Calculated properties

SrCaHg4Bi4 in P2/m was studied in GGA-PBE (remark: doubtful: it includes the strain energy of another functional's geometry), where its formation energy per atom equals -0.32 eV/atom.

Within revPBE, Zr$_{4}$V$_{4}$W$_{3}$Re in C2/m (remark: doubtful: it includes the strain energy of another functional's geometry) is found to have a formation energy per atom of -0.17 eV/atom.

YRu$_{3}$Si$_{2}$ in P6/mmm was studied in SevenNet-l3i5 (machine-learned potential), where its formation energy per atom equals -0.67 eV/atom.

Within GGA-PBEsol, BaYAs in I4/mmm (remark: doubtful: it includes the strain energy of another functional's geometry) is found to have a formation energy per atom of -0.75 eV/atom.

MgAl$_{2}$S$_{2}$Se$_{2}$ in I4$_{1}$md was studied in DFT-LDA (remark: doubtful: it includes the strain energy of another functional's geometry), where its formation energy per atom equals -1.15 eV/atom.

GeTe$_{2}$ in P4$_{2}$/nmc was studied in PBE+D3, where its formation energy per atom equals 0.03 eV/atom.

Within SevenNet-0+D3(BJ) (machine-learned potential), RbCuO in I4/mmm is found to have a formation energy per atom of -0.96 eV/atom.

Al$_{7}$P$_{3}$As$_{4}$ in C2 was studied in SevenNet-l3i5 (machine-learned potential), where its formation energy per atom equals -0.57 eV/atom.

Within GGA-PBEsol, SnGe$_{2}$ in P6/mmm is found to have a formation energy per atom of 0.19 eV/atom.

Within MACE-MPA-0 (machine-learned potential), Sr2Sn2As3Cl3 in Cm is found to have a formation energy per atom of -1.08 eV/atom.

NaScSTe in R3m (R3m order with 50% unlike pairs) was studied in GGA-PBE, where its formation energy per atom equals -1.42 eV/atom.

Within GGA-PBEsol, NbReSi in P$\bar{6}$2m is found to have a formation energy per atom of -0.56 eV/atom.

Within MACE-MPA-0 (machine-learned potential), Hf$_{5}$TaC$_{4}$ in P$\bar{3}$m1 is found to have a formation energy per atom of -0.70 eV/atom.

Within GGA-PBEsol, RuWO5 in Amm2 is found to have a formation energy per atom of -1.64 eV/atom.

Within GGA-PBE, Nb$_{4}$Pt$_{3}$P$_{8}$ in P$\bar{4}$m2 is found to have a formation energy per atom of -0.48 eV/atom.

orthorhombic tridymite (SiO$_{2}$) in C222$_{1}$ was studied in WC (remark: doubtful: it includes the strain energy of another functional's geometry), where its formation energy per atom equals -2.84 eV/atom. Experimentally, SiO2 (α-tridymite) has a formation enthalpy of -909.06 kJ/mol (298 K).